First-principles data

| Compound | Case | Method | Remark | ¹⁷O quadrupole coupling constant (C_Q) [MHz] |
|---|---|---|---|---|
| a-InGaZnO₄ cooled at a rate of 3 × 10¹² K/s | O atom (bonded to 3 Ga at 1.83 to 1.96 Å), non-defective cell, melt-quench realization 7 | LAK on r²SCAN geometries | such values missed their lab check; a learned potential made the glass; the sign means little, as η is near 1 | -2.72 |